Computed values

Q: What does MACE-MPA-0 (machine-learned potential) give for MnCoSb4 (P2/m)?
A: The modulus of rigidity (Hill average) is 45.16 GPa and the modulus of elasticity (Hill average) is 107.2 GPa.

Q: What does SevenNet-l3i5 (machine-learned potential) give for tetragonal BaO<sub>6</sub>SrZr<sub>2</sub> (P4/mmm, no. 123)?
A: The modulus of rigidity (Hill average) is 85.84 GPa, the modulus of elasticity (Hill average) is 216.5 GPa, the stiffness matrix element C11 is 301.2 GPa, the stiffness matrix element C12 is 76.91 GPa, the stiffness matrix element C13 is 75.06 GPa and the stiffness matrix element C33 is 301.5 GPa.

Q: What does PET-OMat-S (machine-learned potential) give for rutile MnF2 (P42/mnm)?
A: The modulus of rigidity (Hill average) is 29.13 GPa, the modulus of elasticity (Hill average) is 78.08 GPa, the Poisson's ratio (Voigt–Reuss–Hill average) is 0.340, the aggregate compressional wave velocity V<sub>P</sub> is 5.681 km/s, the S-wave velocity of the polycrystalline material is 2.796 km/s and the Debye temperature from elastic constants is 389.6 K.
In experiments on it, the shear modulus is 29.99 GPa (rutile, 293 K, Hill average of single-crystal constants, pulse ultrasonic), the Poisson's ratio is 0.343 (rutile, 298 K, Hill average from single-crystal elastic constants, resonance), the longitudinal speed of sound is 5.71 km/s (rutile, polycrystal), the transverse speed of sound is 2.841 km/s (rutile, 300 K, Hill average of single-crystal constants, pulse ultrasonic) and the Debye temperature is 392.4 K (rutile, 293 K, from elastic constants, Hill average of single-crystal constants, pulse ultrasonic).

Task: estimate the PET-OMat-S (machine-learned potential) result for cubic Ni<sub>3</sub>Sc (Pm-3m, no. 221).
Answer: modulus of rigidity (Hill average) 66.86 GPa, modulus of elasticity (Hill average) 174.0 GPa, stiffness matrix element C11 202.8 GPa, stiffness matrix element C12 117.4 GPa, stiffness matrix element C44 90.31 GPa and Poisson's ratio (Voigt–Reuss–Hill average) 0.301

Task: estimate the DFT (PBEsol) result for cubic K<sub>2</sub>O<sub>6</sub>TaV (Fm-3m, no. 225).
Answer: modulus of rigidity (Hill average) 114.7 GPa, modulus of elasticity (Hill average) 287.6 GPa, stiffness matrix element C11 354.2 GPa, stiffness matrix element C12 115.6 GPa and stiffness matrix element C44 111.7 GPa

Task: estimate the PET-MAD-S 1.6 (machine-learned potential) result for monoclinic AsIn<sub>8</sub>P<sub>7</sub> (Cm, no. 8).
Answer: modulus of rigidity (Hill average) 29.01 GPa, modulus of elasticity (Hill average) 75.51 GPa, Poisson's ratio (Voigt–Reuss–Hill average) 0.302, hardness (Vickers, empirical estimate) 4.380 GPa, aggregate compressional wave velocity V<sub>P</sub> 4.602 km/s and S-wave velocity of the polycrystalline material 2.453 km/s

Q: What does PET-OMat-S (machine-learned potential) give for cubic BiNa<sub>3</sub> (Fm-3m, no. 225)?
A: The modulus of rigidity (Hill average) is 7.58 GPa, the modulus of elasticity (Hill average) is 20.06 GPa, the stiffness matrix element C11 is 20.70 GPa, the stiffness matrix element C12 is 17.90 GPa, the stiffness matrix element C44 is 19.10 GPa and the Poisson's ratio (Voigt–Reuss–Hill average) is 0.323.

Task: estimate the EAM (force field) result for tetragonal Cu<sub>2</sub>TaZr (P4mm, no. 99).
Answer: modulus of rigidity (Hill average) 40.13 GPa, modulus of elasticity (Hill average) 109.5 GPa, stiffness matrix element C11 227.6 GPa, stiffness matrix element C12 51.63 GPa, stiffness matrix element C13 121.3 GPa and stiffness matrix element C33 161.0 GPa

Task: estimate the PET-OMat-S (machine-learned potential) result for orthorhombic GePdPtSi (Pmn2<sub>1</sub>, no. 31).
Answer: modulus of rigidity (Hill average) 53.15 GPa and modulus of elasticity (Hill average) 142.1 GPa

Task: estimate the PET-OMat-S (machine-learned potential) result for monoclinic GaN<sub>8</sub>Sc<sub>4</sub>Y<sub>3</sub> (Pm, no. 6).
Answer: modulus of rigidity (Hill average) 92.09 GPa, modulus of elasticity (Hill average) 232.2 GPa, Poisson's ratio (Voigt–Reuss–Hill average) 0.261, aggregate compressional wave velocity V<sub>P</sub> 7.428 km/s, S-wave velocity of the polycrystalline material 4.227 km/s and Debye temperature from elastic constants 600.3 K

Task: estimate the DFT (PBEsol) result for wurtzite AlP (P63mc).
Answer: modulus of rigidity (Hill average) 43.93 GPa, modulus of elasticity (Hill average) 112.8 GPa, stiffness matrix element C11 151.9 GPa, stiffness matrix element C12 61.43 GPa and stiffness matrix element C13 45.94 GPa

Q: What does DFT (PBE) give for rock-salt CdO?
A: The modulus of rigidity (Hill average) is 44.06 GPa, the modulus of elasticity (Hill average) is 118.4 GPa, the Poisson's ratio (Voigt–Reuss–Hill average) is 0.344, the aggregate compressional wave velocity V<sub>P</sub> is 4.871 km/s, the S-wave velocity of the polycrystalline material is 2.377 km/s and the Debye temperature from elastic constants is 332.5 K.
Experiment gives it a Debye temperature of 255 K (NaCl structure, diffraction, divalent-ion scattering factors, X-ray Debye-Waller factors).

Q: What does MACE-MPA-0 (machine-learned potential) give for monoclinic GePd<sub>2</sub>Pt<sub>2</sub>Si<sub>3</sub> (Pm, no. 6)?
A: The modulus of rigidity (Hill average) is 59.57 GPa, the modulus of elasticity (Hill average) is 157.9 GPa, the Poisson's ratio (Voigt–Reuss–Hill average) is 0.326, the aggregate compressional wave velocity V<sub>P</sub> is 4.739 km/s, the S-wave velocity of the polycrystalline material is 2.410 km/s and the Debye temperature from elastic constants is 323.3 K.

Q: What does DFT (PBEsol) give for Cd4Se3Te (Pmm2) (on the lattice of Hg4Se3Te)?
A: The modulus of rigidity (Hill average) is 15.49 GPa, the modulus of elasticity (Hill average) is 41.59 GPa, the Poisson's ratio (Voigt–Reuss–Hill average) is 0.343, the aggregate compressional wave velocity V<sub>P</sub> is 3.409 km/s and the S-wave velocity of the polycrystalline material is 1.668 km/s.

Task: estimate the PET-MAD-S 1.6 (machine-learned potential) result for tetragonal AlGa<sub>2</sub>P<sub>3</sub> (I-4m2, no. 119) (keeping the Ga<sub>2</sub>AlAs<sub>3</sub> lattice).
Answer: modulus of rigidity (Hill average) 43.49 GPa, modulus of elasticity (Hill average) 100.9 GPa, stiffness matrix element C11 112.8 GPa, stiffness matrix element C12 7.38 GPa, stiffness matrix element C13 27.99 GPa and stiffness matrix element C33 92.59 GPa

Q: What does r2SCAN+rVV10 give for rock-salt ClLi (Fm-3m, no. 225)?
A: The modulus of rigidity (Hill average) is 26.21 GPa, the modulus of elasticity (Hill average) is 63.75 GPa, the stiffness matrix element C11 is 68.60 GPa, the stiffness matrix element C12 is 21.84 GPa and the stiffness matrix element C44 is 28.29 GPa.
Measurements on it find a shear modulus of 19.3 GPa, a Young's modulus of 47.97 GPa (NaCl structure, polycrystal, 298 K, Voigt-Reuss-Hill average of single-crystal constants, from single-crystal elastic constants), a C11 of 48.3 GPa (300 K), a C12 of 23.8 GPa and a C44 of 24.9 GPa (rock salt, single crystal).